At the ωB97X-D3(BJ) level, the MoOCl3 + HI → MoOCl2I + HCl TS (protolysis, gas phase) (on the S = 1/2 spin surface) shows a bond-forming H···Cl distance of 1.72 angstrom and a Mayer bond order (MBO) of the H–Cl bond being formed of 0.29.

At the ωB97X-D3(BJ) level, the gas-phase abstraction SiCl(CH3)3 + H → Si(CH3)3 + HCl shows a newly formed H–Cl bond distance in product 2 of 1.28 angstrom and a Mayer bond index for the H-Cl bond formed in the second product of 0.99.

At the ωB97X-D3(BJ) level, the reactant adduct in the vapor-phase protolysis step GeCl4 + N2H4 → GeCl3NHNH2 + HCl (singlet state) shows a hydrogen–chlorine distance for the bond that the reaction forms of 2.61 angstrom and a Mayer bond order of the H–Cl bond formed in the reaction of 0.04.

At the ωB97X-D3(BJ) level, the reactant complex (RC) for ScCl3 + (CH3)2NNH2 → Sc(CH3N(CH3)NH)Cl2 + HCl (protolysis, gas phase) (singlet state) shows a hydrogen–chlorine distance for the bond that the reaction forms of 2.79 angstrom and a Mayer bond order of the H–Cl bond formed in the reaction of 0.02.

According to ωB97X-D3(BJ), the reactant complex of the gas-phase reaction HfCl4 + cyclo[NHSiH2NHSiH2] → Hf(cyclo[NSiH2NHSiH2])Cl3 + HCl (singlet; second reactant: a molecular model of a silazane ring of two Si; surface modeled: silicon nitride) has a hydrogen–chlorine distance for the bond that the reaction forms of 3.00 angstrom and a Mayer bond order of the H–Cl bond formed in the reaction of 0.00.

According to ωB97X-D3(BJ), the reactant complex of the gas-phase reaction HfCp2Cl2 + SiH3OH → Hf(OSiH3)Cp2Cl + HCl (singlet; second reactant: a molecular model of a lone silanol, in its smallest model; surface modeled: silica) has a hydrogen–chlorine distance for the bond that the reaction forms of 2.24 angstrom and a Mayer bond order of the H–Cl bond formed in the reaction of 0.10.

According to ωB97X-D3(BJ), the ZrCl4 + HI → ZrCl3I + HCl TS (protolysis, gas phase) (S = 0 pathway) has a bond-forming H···Cl distance of 1.59 angstrom and a Mayer bond order (MBO) of the H–Cl bond being formed of 0.40.

According to ωB97X-D3(BJ), the protolysis transition state (WCl6 + HN(CH3)2 → W(N(CH3)2)Cl5 + HCl, gas phase) (S = 0 pathway) has a bond-forming H···Cl distance of 1.70 angstrom and a Mayer bond order (MBO) of the H–Cl bond being formed of 0.46.

According to ωB97X-D3(BJ), the transition state of the gas-phase protolysis MoCl5 + CH3CH(CH3)OH → Mo(CH3CH(CH3)O)Cl4 + HCl (doublet path) has a bond-forming H···Cl distance of 1.46 angstrom and a Mayer bond order (MBO) of the H–Cl bond being formed of 0.62.

According to ωB97X-D3(BJ), the PtCl2(CO)2 + SiH2Cl2 → Pt(SiHCl2)Cl(CO)2 + HCl silylation transition state in the gas phase (step 2 of 2 on the singlet surface) has a hydrogen–chlorine distance for the bond that the reaction forms of 1.78 angstrom and a Mayer bond order of the H–Cl bond formed in the reaction of 0.36.

According to ωB97X-D3(BJ), the transition state of the gas-phase silylation SnCl4 + SiHCl3 → Sn(SiCl3)Cl3 + HCl (singlet path) has a bond-forming H···Cl distance of 1.53 angstrom and a Mayer bond order (MBO) of the H–Cl bond being formed of 0.47.

At the ωB97X-D3(BJ) level, the reactant complex (RC) for MoCl5 + CH3CH(CH3)OH → Mo(CH3CH(CH3)O)Cl4 + HCl (protolysis, gas phase) (total electron spin 1/2) shows a hydrogen–chlorine distance for the bond that the reaction forms of 2.52 angstrom and a Mayer bond order of the H–Cl bond formed in the reaction of 0.00.